Calculated properties

Within r²SCAN, a (110)-oriented surface of HfVPd6 (No. 225) is found to have a work function of 4.3 eV.
Within GGA-PBEsol, a (201)-oriented surface of HfSn (No. 198) is found to have a work function of 4.1 eV.
A (20-25)-oriented surface of Mn2Cu3Ga (No. 166) was studied in r²SCAN, where its work function equals 4.1 eV.
Within r²SCAN, a (02-1)-oriented surface of Ti6VO12 (No. 1) is found to have a work function of 4.1 eV.